At the r2SCAN with hybrid band edges level, amorphous Al₀.₉Sn₀.₁O₀.₉₄N₀.₄/GaN (remark: a learned potential made the glass) shows a hole barrier of 0.566 eV.